First-principles data

r²SCAN run on Ru (ruthenium) (P6_3/mmc), ordered alloy with Pt substituting for 1 of 16 Ru atoms, neutral Ru15Pt cell of symmetry P-6m2 (remark: good to about 1 Å³) finished: volume change per Pt atom (from the pure host) = 1.5 Å³